We ran r²SCAN on the oxygen-vacancy–hydrogen complex near the interface of Al₂SiO₅-capped GaN(0001) (1.1 Å inside the a-Al₂SiO₅ layer, measured from interface 2 with the N-face (0001̄) of GaN) (remark: one site in one model; a lower structure may be missing; the passivant doesn't stay bonded at the defect; includes a wider rearrangement of the stack; its depth differs with its charge; not checked against measurements) and found that its hydrogen binding energy relative to the interstitial 2.8 Å inside amorphous Al₂SiO₅, with the Fermi level at the GaN valence band maximum (positive if bound) is -0.11 eV and its H binding energy, E_F at the center of the GaN band gap, reference interstitial H 2.8 Å into amorphous Al₂SiO₅, positive when bound is -0.11 eV.